α-quartz SiO$_2$, B dopant on a Si site neighboring a vacancy on the O sublattice, total magnetic moment 1 μB for q = 0 and 0 μB for q = -1 / HSE06 + one-dimensional multiphonon theory (remark: the pair isn't bound at some charges; one vibration describes it poorly; near or past the s-wave limit, so it only shows fast capture; depends on where the coupling is taken; such values missed their lab check badly, and real capture can be far faster) / electron capture cross-section σ$_n$ at room temperature via direct multiphonon emission, defect charge q = 0 before capture: 1.7e-14 cm² / electron capture cross-section σ$_n$ at 150 K via direct multiphonon emission, defect charge q = 0 before capture: 1.7e-14 cm² / electron capture cross-section σ$_n$ at 450 K via direct multiphonon emission, defect charge q = 0 before capture: 2e-14 cm² / C$_n$ (300 K, direct multiphonon capture, defect charge q = 0 before capture): 2.8e-07 cm³/s / activation energy of the electron capture cross-section near 300 K, charge state 0: 0.01 eV
β-Si$_3$N$_4$, Nb dopant on a Si site, total magnetic moment 0 μB for q = +1 and 1 μB for q = 0 / HISS + one-dimensional multiphonon theory with HSE06 coupling (remark: other routes probably dominate; such values missed their lab check badly, and real capture can be far faster) / direct multiphonon-emission cross section for valence-band hole capture at room temperature, q = 0: 2.1e-24 cm²